Calculated properties

- amorphous-phase InGaZnO4, Ga atom (bonded to 4 O; 3.32 Å from the defect) at an O vacancy holding two H (charge 0; as two H on metals; the missing O was bonded to 2 In and 1 Zn; nearest metals In at 2.0 Å, In at 2.4 Å, Zn at 3.2 Å, Ga at 3.3 Å and Ga at 3.6 Å): r2SCAN (remark: not checked against measurements; a learned potential made the glass; with the core hole its sign may differ) initial-state Ga 1s binding energy relative to the average for gallium in the defect-free film -0.33 eV, defect-induced initial-state shift in the Ga 1s binding energy of the same atom -0.06 eV